First-principles data

According to PBE0-D3(BJ), gaseous AlMe2Cl has a Al-C distance (centre to ligand) of 1.941 Å, a Al-Cl distance (centre to ligand) of 2.114 Å, an intrinsic atomic orbital charge on the central Al of 1.14 e and a Bader charge on the central Al of 2.31 e.
At the DFT-PBEsol level, 5-atom W nucleus on a Ta(110) substrate (lowest form found, unreacted with the surface) (remark: the same calculation in r2SCAN+rVV10 missed its lab check) shows a binding energy per atom against isolated adatoms (positive if bound) of 0.71 eV, an energy to detach one atom as an isolated adatom of 0.76 eV, an energy per atom relative to the bulk metal of 1.20 eV, a binding energy per atom against free atoms (positive if bound) of 7.95 eV and an energy to split into adsorbed clusters of 3 and 2 atoms of 1.45 eV.
At the ωB97M-V/C-PCM//B3LYP-D4 level, the aqueous cleavage of the Ge-O bond of Ge(OH)2F-OSiH3 (a cluster model of SiGe's oxide) by HF2⁻ (3 further explicit waters, etchant at 1 mol/L, associative path) (remark: this method missed its lab check; the change with temperature is unreliable) shows a log10 of the Eyring rate per bond in s⁻¹ (80 °C, 1 mol/L of etchant) of 7.5.
According to hybrid DFT (HSE06), Cl on C's site next to interstitial H in 4H-SiC in P63mc (4H polytype, charge +1, spin 1/2, on the quasi-cubic site of C, about C1 symmetry, nucleus: C with 4 Si at 1.86 to 1.89 Å, 4.36 Å from the atom with the most spin) has a principal ¹³C hyperfine value (smallest in size) of 43.1 MHz, a principal ¹³C hyperfine value (middle in size) of 43.2 MHz, a principal ¹³C hyperfine value (largest in size) of 46.2 MHz and a core-polarization part of the isotropic ¹³C hyperfine coupling of 0.24 MHz.
At the RPBE ΔSCF on r2SCAN+rVV10 geometries level, a Hf atom (bonded to 4 Br, and to 4 Ru of the surface) of intact adsorbed HfBr4 on clean Ru(0001) (coverage 0.99 per nm²) (remark: its lab check passed, but had no case like this; its calibration, in a metal, may not carry over; less sure for a transition metal in a compound) shows a core-level Hf 4f7/2 binding energy (from the Fermi level, calibrated to one measured line) of 15.19 eV.
At the r2SCAN-D4//ωB97X-D3(BJ) level, the gas-phase dissociative ionization e⁻ + SiMe(OMe) → SiMe + OCH3⁺ (rearranged) + 2 e⁻ (remark: not checked against measurements) shows a thermochemical threshold energy at 0 K of 11.90 eV.
At the HSE06 on r2SCAN geometries level, an O atom (neighbours In at 2.17 Å (which has 6 O), In at 2.20 Å (6 O), In at 2.22 Å (5 O), In at 2.35 Å (6 O); 3.88 Å from the defect) at an O vacancy holding one H (charge +1; as H on metal; the missing O was bonded to 4 In; nearest metals In at 2.0 Å, In at 2.1 Å, In at 2.2 Å, In at 2.8 Å and In at 3.7 Å) in amorphous oxide with a metal composition of In:Ga:Zn = 4:1:1 (remark: such values missed their lab check; a learned potential made the glass) shows a quadrupole coupling C_Q of ¹⁷O of 2.09 MHz and a field-gradient asymmetry η of 0.25.
At the harmonic transition-state theory on optB88-vdW//rev-vdW-DF2 level, the surface reaction AlH(CH3)F_ads → AlHF_ads + CH3_ads at the Al/Rh-terminated (110) surface of RhAl (remark: the same calculation in rev-vdW-DF2 missed its lab check on barriers) shows a log10 of the forward rate constant in s⁻¹ (200 °C) of 4.1, a log10 of the forward rate constant in s⁻¹ (300 °C) of 5.6, a log10 of the forward rate constant in s⁻¹ (400 °C) of 6.6 and a log10 of the reaction probability per collision from the gas (300 °C) of 0.0.